First-principles data

DFT-r2SCAN gives a neutral Pd antisite on the Ca site (Pd_Ca) in InPd₄Ca₂Sb₃ (space group P-4m2) (30-atom host supercell) an average nearest-neighbor outward relaxation at the defect site of 0.011 angstrom and a maximum displacement of a host atom from its unrelaxed position of 0.115 angstrom.

DFT-r2SCAN predicts that a neutral Au antisite on the Ir site (Au_Ir) in AuIr₂Ti₂ (space group P4/mbm) (30-atom host supercell) has an average nearest-neighbor outward relaxation at the defect site of 0.050 angstrom and a maximum displacement of a host atom from its unrelaxed position of 0.122 angstrom.

DFT-r2SCAN predicts that a neutral Zn-site vacancy (V_Zn) in ZnMoTa₂ (space group P4/mmm) (32-atom host supercell) has an average nearest-neighbor outward relaxation at the defect site of -0.032 angstrom and a maximum displacement of a host atom from its unrelaxed position of 0.064 angstrom.

DFT-HSE06 predicts that a neutral O-site vacancy (V_O) (site 2 of 2) in NaIO₃ (space group Pnma) (40-atom host supercell) has an average nearest-neighbor outward relaxation at the defect site of -0.110 angstrom and a maximum displacement of a host atom from its unrelaxed position of 0.284 angstrom.

DFT-r2SCAN gives a neutral Pd-site vacancy (V_Pd) (site 3 of 5) in SnPd₁₂Sc₃ (space group P4/mmm) (32-atom host supercell) an average nearest-neighbor outward relaxation at the defect site of -0.030 angstrom and a maximum displacement of a host atom from its unrelaxed position of 0.052 angstrom.

DFT-r2SCAN gives a neutral Nb-site vacancy (V_Nb) in PtMo₂Nb (space group P4₂/mmc) (32-atom host supercell) an average nearest-neighbor outward relaxation at the defect site of -0.062 angstrom and a maximum displacement of a host atom from its unrelaxed position of 0.188 angstrom.

DFT-r2SCAN predicts that a neutral Te antisite on the Tl site (Te_Tl) (next to 12 Te and 2 Tl) in SnTl₂Te₅ (space group Fmmm) (32-atom host supercell) has an average nearest-neighbor outward relaxation at the defect site of -0.066 angstrom and a maximum displacement of a host atom from its unrelaxed position of 1.131 angstrom.

DFT-r2SCAN predicts that a neutral Hf-site vacancy (V_Hf) (13-fold site) in Hf₃Co₂Si₄ (space group C2/m) (27-atom host supercell) has an average nearest-neighbor outward relaxation at the defect site of -0.045 angstrom and a maximum displacement of a host atom from its unrelaxed position of 0.169 angstrom.

DFT-r2SCAN gives a neutral P-site vacancy (V_P) in SnLa₆P₂Se₃ (space group P-1) (36-atom host supercell) an average nearest-neighbor outward relaxation at the defect site of 0.110 angstrom and a maximum displacement of a host atom from its unrelaxed position of 0.135 angstrom.

DFT-r2SCAN gives a neutral Cu-site vacancy (V_Cu) in In₄CuAu (space group P4/mmm) (24-atom host supercell) an average nearest-neighbor outward relaxation at the defect site of -0.045 angstrom and a maximum displacement of a host atom from its unrelaxed position of 0.045 angstrom.

DFT-r2SCAN gives a neutral Ga-site vacancy (V_Ga) (5-fold site) in Ga₂PdPtCa (space group P4/nmm) (30-atom host supercell) an average nearest-neighbor outward relaxation at the defect site of -0.004 angstrom and a maximum displacement of a host atom from its unrelaxed position of 0.276 angstrom.

DFT-r2SCAN gives a neutral O-site vacancy (V_O) (next to 3 Mn and 1 Ni) in inverse spinel Mn₂NiO₄ (space group Imma) (28-atom host supercell) an average nearest-neighbor outward relaxation at the defect site of 0.118 angstrom and a maximum displacement of a host atom from its unrelaxed position of 0.271 angstrom.

DFT-r2SCAN predicts that a neutral Zn-site vacancy (V_Zn) (site 5 of 7) in Zn₇MgS₅Se₃ (space group Cm) (32-atom host supercell) has an average nearest-neighbor outward relaxation at the defect site of -0.002 angstrom and a maximum displacement of a host atom from its unrelaxed position of 0.101 angstrom.

DFT-r2SCAN predicts that a neutral Nb antisite on the Mg site (Nb_Mg) in Ir₃Nb₂Mg (space group P4/mmm) (24-atom host supercell) has an average nearest-neighbor outward relaxation at the defect site of -0.032 angstrom and a maximum displacement of a host atom from its unrelaxed position of 0.072 angstrom.

r²SCAN+D3(BJ) gives a neutral Br vacancy (site 1 of 3) in NbTeBr3 (space group P2/c) (40-atom cell) an average nearest-neighbor outward relaxation at the defect site of 0.178 angstrom and a maximum displacement of a host atom from its unrelaxed position of 0.243 angstrom.

DFT-r2SCAN gives a neutral Ba-site vacancy (V_Ba) in Cu₂BaSb₂ (space group P4/nmm) (30-atom host supercell) an average nearest-neighbor outward relaxation at the defect site of -0.047 angstrom and a maximum displacement of a host atom from its unrelaxed position of 0.145 angstrom.

DFT-r2SCAN gives a neutral Si-site vacancy (V_Si) in Hf₃C₂Si (space group P6₃/mmc) (36-atom host supercell) an average nearest-neighbor outward relaxation at the defect site of -0.024 angstrom and a maximum displacement of a host atom from its unrelaxed position of 0.076 angstrom.

DFT-HSE06 gives a neutral Mg antisite on the Cd site (Mg_Cd) (site 2 of 2) in Cd₃Mg₅S₈ (space group P-4) (32-atom host supercell) an average nearest-neighbor outward relaxation at the defect site of -0.083 angstrom and a maximum displacement of a host atom from its unrelaxed position of 0.086 angstrom.

DFT-r2SCAN predicts that a neutral Y-site vacancy (V_Y) in HfY₂MgO₆ (space group P2₁/c) (40-atom host supercell) has an average nearest-neighbor outward relaxation at the defect site of 0.250 angstrom and a maximum displacement of a host atom from its unrelaxed position of 0.358 angstrom.

DFT-r2SCAN gives a neutral In vacancy (next to 2 In, 6 Ni and 1 Sn) in Ni2InSn (space group Pmm2) (24-atom cell) an average nearest-neighbor outward relaxation at the defect site of -0.052 angstrom and a maximum displacement of a host atom from its unrelaxed position of 0.297 angstrom.

DFT-r2SCAN predicts that a neutral As antisite on the Ca site (As_Ca) in ScCaAsO (space group Pmma) (32-atom host supercell) has an average nearest-neighbor outward relaxation at the defect site of 0.037 angstrom and a maximum displacement of a host atom from its unrelaxed position of 0.163 angstrom.

DFT-r2SCAN predicts that a neutral Si vacancy in Ge3Si (space group Pmc21) (32-atom cell) has an average nearest-neighbor outward relaxation at the defect site of -0.268 angstrom and a maximum displacement of a host atom from its unrelaxed position of 0.334 angstrom.

r²SCAN+rVV10 predicts that a neutral Sn antisite on the Te site (Sn_Te) (site 4 of 4) in SnGe₃Te₄ (space group Pm) (32-atom host supercell) has an average nearest-neighbor outward relaxation at the defect site of -0.134 angstrom and a maximum displacement of a host atom from its unrelaxed position of 0.162 angstrom.

DFT-r2SCAN predicts that a neutral C vacancy in FeNi2InC (space group P4/mmm) (30-atom cell) (remark: not the ground state) has an average nearest-neighbor outward relaxation at the defect site of -0.021 angstrom and a maximum displacement of a host atom from its unrelaxed position of 0.059 angstrom.